* Ti$_{3}$MnRh$_{2}$Ga$_{3}$ (space group P$\bar{6}$2m): r2SCAN total magnetic moment per atom 0.00 Bohr magnetons per atom